First-principles data

Task: estimate the GGA-PBEsol result for MgHgSn2As3P [P1].
Answer: transverse elastic wave velocity in the polycrystal 2.052 km/s and Debye temperature Θ_D from the average sound velocity 227.8 K